Simulation summary

CH3CH(C)CH3* → CH3C(C)CH3* + H* on Al/Ni-terminated NiAl(110) was studied in harmonic transition-state theory on RPBE//rev-vdW-DF2, where its log10 of the forward rate constant in s⁻¹ (200 °C) equals 5.0, its log10 of the forward rate constant in s⁻¹ (300 °C) equals 6.4, its log10 of the forward rate constant in s⁻¹ (400 °C) equals 7.5 and its log10 of the backward rate constant in s⁻¹ (300 °C, per site at unit coverages) equals 5.2.

the polar Pca2₁ phase of ZrO2 with 6.25 cat.% Gd and compensating vacancies on 1.56% of O sites ((001) thin film, in-plane biaxial strain +3%, one Zr30Gd2O63 quasirandom supercell, homogeneous ferroelectric switching with the path passing through the tetragonal polymorph) was studied in HSE06 on r2SCAN+rVV10 geometries (remark: not checked against measurements; the path passes a structure below both polar states; the tetragonal structure is no minimum here, so the path may pass by others), where its switching barrier equals 5.8 meV per formula unit.

A Zn atom (bonded to 4 O; 2.82 Å from the defect) at an O vacancy (charge +2; the missing O was bonded to 3 In and 1 Ga; nearest metals Ga at 2.1 Å, In at 2.5 Å, In at 2.5 Å, In at 2.6 Å and Zn at 2.8 Å) in amorphous In-Ga-Zn oxide (In:Ga:Zn = 4:1:1) was studied in DFT (r2SCAN) (remark: not checked against measurements; a learned potential made the glass; without the cell's charged background, about 0.2 eV higher per unit of positive charge; with the core hole its sign may differ), where its initial-state Zn 1s binding-energy shift (relative to its element's mean in the defect-free film) equals 0.01 eV and its initial-state Zn 1s binding-energy shift (relative to the same atom without the defect) equals 0.12 eV.

a Si dangling bond back-bonded to three Si atoms near the interface of a Si(001)/SiO2/Al2O3 stack (0.5 Å into the Si from interface 1, the upper (001) face of Si against SiO2, Fermi level at the VBM of Si, against H2 molecules) was studied in HISS (remark: one site in one model; not checked against measurements), where its formation energy from the H-passivated site (charge +1) equals 1.32 eV, its formation energy from the H-passivated site (charge 0) equals 1.25 eV and its formation energy from the H-passivated site (charge -1) equals 2.39 eV.

An ordered monolayer of the thiol C8H18S (R-SH → RS* + ½ H2, R = octyl) on pristine Rh(111) (surface density 5.36 molecules per nm², 1 in each cell) was studied in optB88-vdW on rev-vdW-DF2 geometries (remark: not checked against measurements), where its reaction energy per molecule (from the uncoated surface and the gas, negative if favourable) equals -2.63 eV.

Within HSE06 on r2SCAN geometries, an O atom (neighbours Zn at 1.96 Å (which has 4 O), Ga at 1.99 Å (3 O), Zn at 2.00 Å (4 O), Zn at 2.09 Å (4 O); 3.05 Å from the defect) at an O vacancy (charge 0; the missing O was bonded to 1 In, 1 Ga and 1 Zn; nearest metals Ga at 1.5 Å, Zn at 1.7 Å, In at 2.4 Å, Zn at 3.2 Å and In at 3.7 Å) in amorphous In-Ga-Zn oxide (In:Ga:Zn = 5:1:6) (remark: such values missed their lab check; a learned potential made the glass) is found to have a quadrupole coupling C_Q of ¹⁷O of -2.18 MHz and a field-gradient asymmetry η of 0.64.

Within r2SCAN+rVV10, a free-standing Hf0.5Zr0.5O2 slab (parent phase: polar orthorhombic Pca21, orientation: (001), cation layers: 6) (P along c, Hf and Zr ordered on alternate planes, F⁻ adsorption on the positive side and F-for-O substitution on the negative side, 1 of each per 26 Å²) (remark: not checked against measurements) is found to have a mean bond length in cation layer 1 (counted from the polarization's positive face) of 2.058 Å, a mean bond length in cation layer 2 (counted from the polarization's positive face) of 2.146 Å, a mean bond length in cation layer 3 (counted from the polarization's positive face) of 2.141 Å, a mean bond length in cation layer 4 (counted from the polarization's positive face) of 2.141 Å, a mean bond length in cation layer 5 (counted from the polarization's positive face) of 2.141 Å and a mean bond length in cation layer 6 (counted from the polarization's positive face) of 2.095 Å.

Li2Tl [Cmcm] (geometry optimized at the r²SCAN level, axis convention a < c < b) was studied in r2SCAN + spin-orbit coupling, where its product ρλ of resistivity and mean free path (constant mean free path, along a) equals 16.1 ×10⁻¹⁶ Ω m², its product ρλ of resistivity and mean free path (constant mean free path, along b) equals 28.8 ×10⁻¹⁶ Ω m², its product ρλ of resistivity and mean free path (constant mean free path, along c) equals 13.1 ×10⁻¹⁶ Ω m² and its product ρλ of resistivity and mean free path (constant mean free path, from the conductivity's mean over directions) equals 17.3 ×10⁻¹⁶ Ω m².

Within B2GP-PLYP-D3(BJ)//ωB97X-D3(BJ), the gas-phase ion-pair formation e⁻ + GaCl2(Me-amd) → GaCl2⁻ + Me-amd⁺ (rearranged) + e⁻ (Me-amd: N,N'-dimethylacetamidinato) (remark: not checked against measurements) is found to have a thermochemical threshold energy at 0 K of 9.40 eV.

Within transition-state theory on rev-vdW-DF2//r2SCAN+rVV10, Mo(CO)6 adsorbed on amorphous SiO2 with Si-bound CH3 groups at an areal density of 4.1 nm⁻² (lateral cell area: 1.45 nm²) (remark: not checked against measurements; one patch of a glass that a learned potential made; the slab may have a lower form) is found to have a log10 of the rate constant of molecular desorption in s⁻¹ (150 °C) of 12.6.

the first transition state in the aqueous cleavage of the Si-O bond of Si(OH)2F-OSiH3 (a cluster model of SiO2) by HF (no further explicit waters, etchant at 1 mol/L, associative path; at this point: Si-F forms and H transfer) was studied in B3LYP-D4/C-PCM, where its Si-O distance (bond to the leaving group) equals 1.602 Å, its magnitude of the imaginary frequency equals 462 cm-1, its Si-F distance (forming bond) equals 2.227 Å and its angle between the forming bond and the bond to the leaving group equals 86 degrees.

Within LAK, AuPb2 [I4/mcm] (r2SCAN structure) is found to have a mean Fermi velocity of 9.99 ×10⁵ m/s.

Within ωB97X-D3(BJ), gaseous MoO2(OMe)2⁻ (doublet, anion of: dimethoxodioxomolybdenum) is found to have a Hirshfeld charge on the Mo atom of 0.76 e, a Hirshfeld charge on each lone O on the central Mo of -0.52 e, a least positive Hirshfeld charge on one methoxo ligand of -0.39 e, a most positive Hirshfeld charge on one methoxo ligand of -0.34 e, a Hirshfeld spin population on the Mo atom of 0.80 and a Hirshfeld spin population on each lone O on the central Mo of 0.03.

Within CCSD(T)//ωB97X-D3(BJ), the gas-phase dissociative ionization e⁻ + aniline → C6H6N (SMILES [NH]c1ccccc1) + H⁺ + 2 e⁻ is found to have a thermochemical threshold energy at 0 K of 17.48 eV.

The reaction [CH3O3S]* + HfCl4 → Cl* + [CH3O3S]HfCl3* at a full inhibitor layer of methanesulfonic acid (bound by MeSO3H → CH3SO3* + ½ H2; 5.4 per nm²) on bare Cu(111) (1.48 nm² cell, gas at 10 Pa) was studied in transition-state theory on optB88-vdW//r2SCAN+rVV10 (remark: not checked against measurements; the reference layer relaxed to a lower form; with estimated vibrations), where its log10 of the net rate per site in s⁻¹, ignoring competing reactions (150 °C) equals -3.4, its log10 of the net rate per site in s⁻¹, ignoring competing reactions (250 °C) equals -2.2 and its log10 of the net rate per site in s⁻¹, ignoring competing reactions (350 °C) equals -1.7.

Within harmonic transition-state theory on RPBE//rev-vdW-DF2, the reaction Ru(chd)* → Ru* + chd* on Ru(0001) precovered with 1.9 C6H6 per nm² (1.59 nm² cell, chd: 1,3-cyclohexadiene) (remark: the saddle is mainly another motion than the bond's breaking) is found to have a log10 of the forward rate constant in s⁻¹ (200 °C) of -19.2, a log10 of the forward rate constant in s⁻¹ (300 °C) of -13.8, a log10 of the forward rate constant in s⁻¹ (400 °C) of -10.0 and a log10 of the backward rate constant in s⁻¹ (300 °C, per site at unit coverages) of -0.5.

polar orthorhombic (Pca21) ZrO2 with Ga on 12.5% of the cation sites and F on 6.25% of the anion sites (stress-free, one quasi-random Zr28Ga4O60F4 cell) was studied in hybrid DFT (HSE06) (remark: not checked against measurements), where its mean optical permittivity equals 4.45.

Ge+Ti co-substituted Hf0.5Zr0.5O2 with the tetragonal P42/nmc structure (cation-site fractions: 3.12% Ge, 3.12% Ti) (zero pressure, one Hf15Zr15GeTiO64 SQS) was studied in r2SCAN+rVV10 (remark: not checked against measurements; the cell is held, and may deform if free), where its mean optical permittivity equals 4.93.

Tetrakis(ethylmethylamido)hafnium adsorbed on clean a-HfO2 surface (lateral cell area: 1.19 nm²) was studied in transition-state theory on HSE06-D3(BJ)//r2SCAN+rVV10 (remark: not checked against measurements; crowded by its periodic images; one patch of a glass that a learned potential made; the adsorbed molecule has a nearly broken bond), where its Arrhenius activation energy of molecular desorption (250 °C) equals 3.83 eV, its log10 of the rate constant of molecular desorption in s⁻¹ (150 °C) equals -23.3, its log10 of the rate constant of molecular desorption in s⁻¹ (250 °C) equals -14.6, its log10 of the rate constant of molecular desorption in s⁻¹ (350 °C) equals -8.7 and its log10 of the rate constant of molecular desorption in s⁻¹ (450 °C) equals -4.5.

Within B2GP-PLYP-D3(BJ)//ωB97X-D3(BJ), the gas-phase ion-pair dissociation e⁻ + InCl2(NH2) → InCl(NH2)⁺ + Cl⁻ + e⁻ (remark: not checked against measurements) is found to have a thermochemical threshold energy at 0 K of 7.71 eV.

Within DFT-PBEsol, wz-Al0.75Sc0.25N with a cation-site La concentration of 16.7% ((0001) film, equibiaxial strain -3%, one SQS realization (Al28Sc12La8N48), lowest unconstrained path found for polarization switching in 48 f.u.) (remark: not checked against measurements; the path passes a structure below both polar states; the saddle is unconfirmed) is found to have a switching barrier of 18.0 meV per formula unit.

Within DFT-PBEsol, a Cu atom occupying a Si lattice site in NiSi [Pnma] (remark: not checked against measurements) is found to have a formation energy relative to that of Cu's most stable site (extreme Ni-rich limit, where a native defect costs no energy) of 0.00 eV, a formation energy relative to that of Cu's most stable site (extreme Si-rich limit, where a native defect costs no energy) of 2.58 eV and a formation energy relative to that of Cu's most stable site (chemical potentials midway between their two extremes) of 0.51 eV.

C at the coincidence interface of Ru(0001) with N-terminated WC-type TaN(0001) (most stable interstitial site, one solute atom per 1.01 nm², matched at 16:13 surface cells, rotated by 13.9°, TaN strained by 2.2% and 2.2%) was studied in DFT (r2SCAN) (remark: not checked against measurements; an idealized interface, with no sites tried inside the TaN), where its segregation energy from an interstitial site in bulk Ru (negative if bound) equals -0.62 eV.

a wurtzite Al0.67Sc0.33N(0001) thin-film capacitor with its top and bottom Pt(111) electrodes shorted together (12 cation layers thick, ordered alloy with minority cations in zigzag chains, fcc Pt strained to match the film, abrupt interfaces, single domain) was studied in LDA on r2SCAN+rVV10 geometries (remark: not checked against measurements), where its out-of-plane electric field in the film (negative if it opposes the polarization) equals 1.1 MV/cm.